DFT results

Calculations on PbCdSn2Te4 [P-1, triclinic] with LAK yield a calculated HOMO-LUMO gap of 0.160 eV. Calculations on a (110)-oriented surface of TiTa4W5 [P4/mmm, tetragonal] (9.0 Å film) with r2SCAN yield a work function Φ of 4.87 eV. Calculations on Pb3SnSSe3 [Cm, monoclinic] with r2SCAN yield an E_form of -0.61 eV atom⁻¹. With PET-OMat-S (machine-learned potential), we obtain for CoNi5Zn6 [Cmmm] a Hill shear modulus of 36.67 GPa, a VRH-averaged elastic modulus E of 101.7 GPa, a Poisson's ratio from the Hill-averaged bulk and shear moduli of 0.386, a polycrystalline longitudinal sound velocity of 4.794 km s⁻¹, an aggregate shear-wave velocity V_S of 2.064 km s⁻¹ and a Debye temperature derived from elastic moduli of 303.5 K.